DFT results

DFT (r2SCAN) predicts that SrGaSi (space group P6̄m2) has a density of 4.30 g/cm³, an energy above competing phases of -4 meV/atom, a cohesive energy of 3.65 eV/atom and a states at Fermi level of 0.32 per eV per atom.
DFT (r2SCAN) gives ThCr₂B₆ (space group Immm) a density of 7.84 g/cm³, an energy above competing phases of -5 meV/atom, a cohesive energy of 6.12 eV/atom and a states at Fermi level of 0.29 per eV per atom.
Measurements on Cu2HgGeS4 (I-42m) find a density of 5.5339 g/cm³ (tetragonal, low-temperature modification, X-ray density). r2SCAN+rVV10 predicts that stannite Cu₂HgGeS₄ has a density of 5.59 g/cm³, an energy above competing phases of -1 meV/atom and a cohesive energy of 3.55 eV/atom.
rev-vdW-DF2 predicts that TlBiF₄ (space group P2₁/m) has a density of 7.32 g/cm³ and an energy above competing phases of 32 meV/atom.
Experiment gives Ba2S3 (I41md) a density of 4.13 g/cm³ (single crystal, X-ray density, X-ray diffraction). DFT (r2SCAN) predicts that Ba₂S₃ (space group I4₁md) has a density of 4.22 g/cm³, an energy above competing phases of 49 meV/atom and a cohesive energy of 4.51 eV/atom.
DFT (r2SCAN) predicts that Tb₂Rh₃In (space group R3̄m) has a density of 10.76 g/cm³, an energy above competing phases of 79 meV/atom and a states at Fermi level of 0.51 per eV per atom.
As measured, AgSbSe2 (halite, Fm-3m) has a density of 6.6 g/cm³. DFT (r2SCAN) gives AgSbSe₂ (space group Fd3̄m) a density of 6.73 g/cm³, an energy above competing phases of 31 meV/atom and a cohesive energy of 2.83 eV/atom.
DFT (r2SCAN) gives Sc₂TcIn (space group Fm3̄m) a density of 6.54 g/cm³, an energy above competing phases of 79 meV/atom, a cohesive energy of 4.55 eV/atom and a states at Fermi level of 0.47 per eV per atom.
optB86b-vdW gives InSnSeBr (space group P4/nmm) a density of 5.26 g/cm³ and an energy above competing phases of 51 meV/atom.
DFT (r2SCAN) gives Na₂BaZrS₄ (space group I4̄2d) a density of 3.21 g/cm³, an energy above competing phases of 66 meV/atom and a cohesive energy of 4.54 eV/atom.
Measurements on Li2MgSnSe4 (orthorhombic) find a density of 3.867 g/cm³ (calculated from X-ray cell). r2SCAN+rVV10 gives Li₂MgSnSe₄ (space group Pmn2₁) a density of 3.87 g/cm³, an energy above competing phases of -8 meV/atom and a cohesive energy of 3.50 eV/atom.
DFT (r2SCAN) predicts that Nb₄ReRu₃ (space group Im3̄m) has a density of 11.26 g/cm³, a cohesive energy of 6.77 eV/atom and a states at Fermi level of 1.06 per eV per atom.